DFT results

Q: What does rev-vdW-DF2//r2SCAN+rVV10 give for the reaction Cl* + H* → HCl(g) (recombinative desorption; both atoms leave one Si atom) with both atoms from the first of two neighbouring top atoms that aren't dimerised (SiH-Cl and SiH-H) on Si(001)-2×1, otherwise covered with H, at +1.5% in-plane strain (2.44 nm² cell) (remark: r2SCAN+rVV10 missed its lab check on barriers)?
A: The activation barrier is 2.46 eV and the reverse barrier (from the adsorbed products) is 0.45 eV.

Task: estimate the rev-vdW-DF2//r2SCAN+rVV10 result for the reaction OctSH → C8H17S* + H* (by S-H scission, opening one of the surface's Si-N bonds; OctSH = 1-octanethiol) on amorphous Si₃N₄, surface groups: 4.3 NH₂/nm² + 4.3 NH/nm² (2.33 nm² cell) (remark: r2SCAN+rVV10 missed its lab check on barriers; its edge-sharing tetrahedra may be unusually reactive; one patch of a glass that a learned potential made; the slab has a lower form).
Answer: activation barrier (from the adsorbed state) 0.95 eV and transition-state energy (relative to the separated reactants) -0.01 eV

Task: estimate the rev-vdW-DF2//r2SCAN+rVV10 result for the reaction O-AlEt2* → O-Al(CH2CH2)* + C2H6 (hydrogen transfer between ligands; following O-H* + AlEt3 → O-AlEt2* + C2H6; the grafted Al is bonded to one O and one OH of the surface) on OH-terminated α-cristobalite SiO₂(101), 4.9 single SiOH/nm² (1.63 nm² cell) (remark: not checked against measurements; a lower path may exist).
Answer: activation barrier 2.94 eV and reverse barrier (from the adsorbed products) 1.41 eV

Q: What does optB88-vdW//r2SCAN+rVV10 give for the reaction C3H9OSi* + H2O → C3H10OSi + OH* at a full inhibitor layer of (diethylamino)trimethylsilane (bound by SiMe3(NEt2) + H* → SiC3H9* + C4H11N; 2.5 per nm²) on amorphous HfO2 with 6.7 OH per nm² (1.19 nm² cell) (remark: r2SCAN+rVV10 missed its lab check on layers' densities and losses; one patch of a glass that a learned potential made)?
A: The activation barrier (from the adsorbed state) is 0.86 eV, the transition-state energy (relative to the separated reactants) is 0.05 eV, the reaction energy (from the separated reactants to the adsorbed products) is -0.01 eV, the reaction energy (from the separated reactants to the separated products) is 0.55 eV and the desorption energy of the gaseous product is 0.56 eV.

Task: estimate the ωB97M-V//r2SCAN+rVV10 result for the reaction Ge2H6(g) + H* → GeH3* + GeH4(g) (exchange with a surface group; the molecule's Ge atom gives one of its own H atoms to the leaving group, and takes the surface's) at a surface Ge atom next to Ge on H-covered Si(001)-2×1 (2.36 nm² cell) (remark: not checked against measurements).
Answer: activation barrier (from the adsorbed state) 1.82 eV, transition-state energy (relative to the separated reactants) 1.32 eV, reverse barrier (from the adsorbed products) 1.90 eV and overall barrier (largest rise from any state to a later one, desorption included) 1.82 eV

Task: estimate the HSE06-D3(BJ)//r2SCAN+rVV10 result for the reaction O-H* + MoOCl4 → O-MoOCl3* + HCl at a full inhibitor layer of aniline (bound by aniline + OH* → C6H6N* + H2O; 4.5 per nm²) on amorphous Al₂O₃ with 7.2 OH/nm² (1.11 nm² cell) (remark: not checked against measurements; from a constrained structure, not a true saddle; its electronic state is in doubt; one patch of a glass that a learned potential made; the adsorbed precursor is ionized, so this holds only at about one per cell; the slab has a lower form).
Answer: activation barrier (from the adsorbed state) 2.95 eV